- the gas-phase reaction F2 → 2 F: CCSD(T)//PBE0-D3(BJ) (remark: not checked against measurements) reaction enthalpy at 298 K 146.7 kJ/mol
- AlH(N(CH3)2)2 adsorbed on Al-terminated RuAl(100): rev-vdW-DF2 shortest bond from adsorbate Al to surface Al 2.51 Å, shortest bond from adsorbate Al to surface Ru 2.52 Å, shortest bond from adsorbate N to surface Al 2.11 Å, shortest bond from adsorbate H to surface Al 1.80 Å, Al-N bond length within the adsorbate 1.94 Å, longest C-N bond length within the adsorbate 1.48 Å
- Si–Ge bond cleavage in Si(GeH3)3-GeH3 (a cluster model of SiGe) by OH⁻ in aqueous solution, associative attack at 1 molar etchant, with 3 more water molecules included explicitly: PBE0-D3(BJ)/SMD//B3LYP-D4 (remark: this method missed its lab check; the change with temperature is unreliable; ωB97M-V's barriers for Ge and SiGe are far above those from measured etch rates) log10 of the Eyring rate per bond in s⁻¹ (80 °C, 1 mol/L of etchant) 1.5
- reaction Rh(acac)(CO)2* + H* → Rh(CO)2* + Hacac* on Si-terminated MnP-type RhSi(011) (axes b < a < c), Hacac: acetylacetone (enol), acac: acetylacetonate: optB88-vdW//rev-vdW-DF2 (remark: the same calculation in rev-vdW-DF2 missed its lab check; only an estimate, as no saddle converged) activation barrier from the separately adsorbed reactants 0.83 eV
- one Si atom filling a monovacancy 4.6 Å beneath the W(100) surface: rev-vdW-DF2 height of Si above the clean surface's top atoms -4.65 Å, displacement of Si from the lattice site 0.01 Å, distance from Si to the nearest W 2.72 Å, Bader charge of Si -0.29 e, largest displacement of a host atom 0.06 Å
- gaseous IrCp(OH2), name: aqua(cyclopentadienyl)iridium: ωB97M-V//ωB97X-D3(BJ) (remark: a ground state's spin is unsure) electronic energy of the singlet relative to the triplet 0.27 eV
- reaction Ta(CH3)3Cl2(g) + 2 SiH3N(CH3)2(g) → TaSi2(s) + 2 CH3NCH2(g) + 3/2 H2(g) + 3 CH4(g) + 2 HCl(g): optB88-vdW//rev-vdW-DF2 (remark: this method missed its lab check, putting depositions too far uphill) electronic reaction energy 0.95 eV, reaction free energy with each gas at 1 bar (200 °C) -2.28 eV, reaction free energy with each gas at 1 bar (300 °C) -2.90 eV, reaction free energy with each gas at 1 bar (400 °C) -3.52 eV
- gas-phase dissociative electron attachment e⁻ + GaMe2(OH2) → GaMe(OH2) + CH3⁻: B2GP-PLYP-D3(BJ)//ωB97X-D3(BJ) (remark: not checked against measurements) thermochemical threshold energy at 0 K 1.52 eV
- WSi2 (I4/mmm, tetragonal), C11b-type structure, tensile axis [100], uniaxial stress state: r2SCAN volume change (at 1% tensile strain) 0.7 %, volume change (at 2.5% tensile strain) 1.6 %, volume change (at 5% tensile strain) 3.2 %, volume change (at 7.5% tensile strain) 4.8 %, volume change (at 10% tensile strain) 6.4 %, volume change (at 12.5% tensile strain) 8.0 %
- Al(CH3CH(CH2)CH3)2(acac) adsorbate on the (Al,Ir)-terminated IrAl(110) slab, acac: acetylacetonate: rev-vdW-DF2 (remark: this method missed its lab check on binding energies) harmonic free energy of adsorption at 10 Pa (200 °C) -0.26 eV, harmonic free energy of adsorption at 10 Pa (300 °C) 0.10 eV, harmonic free energy of adsorption at 10 Pa (400 °C) 0.47 eV
- gaseous CuF(vtms), name: fluoro(vinyltrimethylsilane)copper: PBE0-D3(BJ)//ωB97X-D3(BJ) (remark: not checked against measurements) vertical electron affinity 0.12 eV, adiabatic electron affinity 0.60 eV, anion vertical detachment energy 1.06 eV
- LaMgGa (P-62m), r2SCAN structure: r2SCAN product ρλ of resistivity and mean free path (constant mean free path, along a) 192 ×10⁻¹⁶ Ω m², product ρλ of resistivity and mean free path (constant mean free path, along c) 89.1 ×10⁻¹⁶ Ω m², product ρλ of resistivity and mean free path (constant mean free path, from the conductivity's mean over directions) 138 ×10⁻¹⁶ Ω m²
- clean (110) surface of molybdenum, full inhibitor layer of FC6H4NH2 (bound by FC6H4NH2 → C6H5NF* + ½ H2), surface cell area 1.54 nm², 2.6 molecules nm⁻²: r2SCAN+rVV10 (remark: the full layer is bonded otherwise than a lone molecule) diameter of the widest opening once the most weakly held molecule is removed 4.7 Å, fraction of the surface covered by the molecules' van der Waals spheres 0.94, diameter of the widest opening 1.2 Å, mean height of the molecules' top atoms above the surface 3.3 Å
- beta-Ga2O3 (C2/m), As on Ga's site, charge 0, on the Ga site with 6 O at 1.94 to 2.07 Å, atom: O with 2 Ga at 1.86 to 2.04 Å and 1 As at 1.91 Å, 1.9 Å from the defect: r2SCAN Bader charge of O (ground state) -1.25 e, change in the Bader charge of O (from the perfect crystal) 0.05 e
- BAs (F-43m, cubic), 30° Shockley partial dislocation, Burgers vector 1/6⟨112⟩, line along ⟨110⟩, glide plane (111), core structure: shuffle set, without the glide set's core column, dipole array with cores 16 Å apart: dielectric-dependent r2SCAN hybrid on r2SCAN geometries (remark: the same calculation in HSE06 missed its lab check) highest filled level above the bulk valence band (over both cores, with a bulk gap of 1.9 eV) 0.18 eV, lowest empty level above the bulk valence band (over both cores, with a bulk gap of 1.9 eV) 0.88 eV
- Sn-doped, O-deficient polar orthorhombic Pca2_1 Hf0.5Zr0.5O2 with Sn on 6.25% of cation sites and uncompensated vacancies on 3.12% of O sites, cell relaxed to zero stress, single Hf15Zr15Sn2O62 SQS, all units switched together via the tetragonal structure: r2SCAN (remark: not checked against measurements; the tetragonal structure is distorted) switching barrier 61.3 meV per formula unit, energy of the reversed state relative to the start, with the dopants left in place 57.0 meV per formula unit, spontaneous polarization (half the charge switched along c) 41.6 μC/cm²
- acetic acid adsorbed on α-quartz SiO2(0001) with 9.7 geminal silanols per nm², intact molecule, surface coverage 0.70 nm^-2: RPA+rSE@PBEsol//r2SCAN+rVV10 (remark: the same calculation in CCSD(T)-corrected RPA+rSE missed its lab check) adsorption energy (negative if bound) -0.66 eV
- pristine rhodium (111) substrate, Al atom (bonded to H and 2 C, and to 3 Rh of the surface) of intact adsorbed AlHMe2, at a coverage of 1.01/nm²: PBEsol ΔSCF on r2SCAN+rVV10 geometries (remark: not checked against measurements; at best metastable, as a reacted form is lower) core-level Al 2p3/2 binding-energy shift (relative to Al bonded to H and 2 C in gaseous AlHMe2, after adding the adsorbate-free surface's work function) -1.75 eV
- CH3C(O)CHC(CH2)O* dissociation to CH3C(O)CHCCH2* + O* on Si-terminated IrSi(011) (cell axes ordered b < a < c): harmonic transition-state theory on r2SCAN+rVV10//rev-vdW-DF2 (remark: the same calculation in rev-vdW-DF2 missed its lab check on barriers) log10 of the forward rate constant in s⁻¹ (200 °C) -2.3, log10 of the forward rate constant in s⁻¹ (300 °C) 0.6, log10 of the forward rate constant in s⁻¹ (400 °C) 2.7, log10 of the backward rate constant in s⁻¹ (300 °C, per site at unit coverages) 9.5
- the gas-phase dissociation SiH2(NMe2)⁺ → SiH2⁺ + NMe2: ωB97M-V//ωB97X-D3(BJ) (remark: not checked against measurements) dissociation energy at 0 K 5.71 eV
- single S atom interacting with a perfect free-standing monolayer of 1H-WS2: RPBE-D3(0) on r2SCAN+rVV10 geometries (remark: r2SCAN+rVV10 missed the one such barrier measured; bonds of the sheet break open; the guest pulls one of the sheet's atoms from its place; changing places with one of the sheet's atoms may be far easier; changing places with one of the sheet's atoms is probably far easier; partly strain, at r2SCAN+rVV10's lattice constant) energy relative to the free atom (at the transition state for passing through) 3.96 eV
- gas-phase dissociative ionization e⁻ + CuCp(SMe2) → Cu(SMe2) + Cp⁺ + 2 e⁻: B2GP-PLYP-D3(BJ)//ωB97X-D3(BJ) (remark: not checked against measurements) thermochemical threshold energy at 0 K 11.75 eV
- the gas-phase reaction Ga(NMe2)2(OiPr) → Ga(NMe2)2 + OiPr: PBE0-D3(BJ) Ga-O distance to the leaving ligand in the reactant 1.783 Å, total Wiberg-Mayer bond order to the leaving ligand 0.82, relaxed force constant of the bond that breaks 348 N/m, Bader charge on the leaving ligand in the reactant -0.66 e, electronic dissociation energy to unrelaxed fragments 385 kJ/mol
- F2 adsorbed on the fluorinated α-Al2O3(0001) surface with a bridging F density of 15.3 nm⁻², intact molecule, surface coverage 0.73 nm^-2: HSE06-D3//r2SCAN+rVV10 (remark: not checked against measurements) adsorption energy (negative if bound) -0.06 eV
- pristine copper (111) substrate, Br atom (bonded to Zr, and to 2 Cu of the surface; one of 2 alike) of intact adsorbed ZrBr4, at a coverage of 1.14/nm²: r2SCAN ΔSCF on r2SCAN+rVV10 geometries (remark: not checked against measurements) core-level Br 3d5/2 binding-energy shift (relative to Br bonded to Zr in gaseous ZrBr4, after adding the adsorbate-free surface's work function) -2.21 eV, initial-state part of the Br 3d5/2 shift (relative to Br bonded to Zr in gaseous ZrBr4, after adding the adsorbate-free surface's work function) 0.24 eV, final-state (screening) part of the Br 3d5/2 shift (relative to Br bonded to Zr in gaseous ZrBr4, after adding the adsorbate-free surface's work function) -2.45 eV
- free-standing hexagonal BN monolayer with one N atom replaced by As: dielectric-dependent range-separated hybrid r2SCAN most stable charge with Fermi level in mid gap 0.00 e, highest stable charge 1 e, lowest stable charge -1 e
- amorphous SiOCN with 11% H (modelled as Si40O40N18C10H14), reaction Si-C + H2 → Si-H + H-C of one molecule with one Si-C bond, at one 1.83 Å bond picked as typical, with the attacked Si bonded to 1 O, 1 N and 2 C, and the leaving C to 4 Si at angles of 105°, 107° and 117° to the bond, with the molecule beside it, before it reacts: r2SCAN+rVV10 (remark: the glass is a bond-switching model) Bader charge of the attacked Si 2.99 e, Bader charge of the leaving C -2.84 e, Bader charge of the molecule's attacking H -0.01 e, Bader charge of the transferred H 0.01 e
- encounter complex of RhCl(CO) and NH3 en route to the oxidative-addition product RhH(NH2)Cl(CO) in the gas phase, 2S+1 = 3: PW6B95-D3(BJ)//ωB97X-D3(BJ) (remark: not checked against measurements) enthalpy at 298 K relative to the separated reactants -83.6 kJ/mol
- substrate-free ZrO2 film with a thickness of 4 cation layers, cut parallel to the (111) plane of the polar Pca21 crystal, Ps along c, 1 × (F⁻ adsorbed on the + face, F replacing O on the − face) per cell of area 46 Å²: PBEsol on r2SCAN+rVV10 geometries (remark: not checked against measurements) surface energy (mean of both faces, relative to the crystal and free HF and H2O at 0 K) 0.8 J/m2, energy relative to the bulk monoclinic (P21/c) phase and free HF and H2O at 0 K 327.8 meV per cation, energy of the crystal that it was cut from relative to the bulk monoclinic (P21/c) phase 52.3 meV per cation, energy change from the bare film (per pair of charges put on the faces, taking up HF and giving off H2O, negative if favorable) -2.798 eV, vacuum level at the polarization's positive face minus that at its negative face 0.27 eV
- 33.3°[111] (-1 7 -6)/(-2 3 -1) ATGB in fcc Ir: r2SCAN radius of the largest interstitial hole, to the nearest nucleus 2.31 Å
- 8-layer stack of H-MoTe2 in AbA BcB CaC AbA BcB CaC AbA BcB stacking, atomic planes listed from the bottom, A/B/C for anions and a/b/c for cations: HSE06 on r2SCAN+rVV10 geometries (remark: not checked against measurements) valence band maximum relative to the vacuum above (at K) -5.209 eV, share of the valence band maximum on layer 1 from the bottom 0.00 %, share of the valence band maximum on layer 2 from the bottom 0.00 %, share of the valence band maximum on layer 3 from the bottom 0.00 %, share of the valence band maximum on layer 4 from the bottom 0.00 %, share of the valence band maximum on layer 5 from the bottom 0.00 %
- Pca2_1 ZrO2:(La,Ce) with 6.25% La and 3.12% Ce on the cation sublattice and 1.56% charge-compensating V_O on the O sublattice, cell relaxed to zero stress, single Zr29La2CeO63 SQS, all units switched together via the tetragonal structure: HSE06 on r2SCAN+rVV10 geometries (remark: not checked against measurements) switching barrier 31.9 meV per formula unit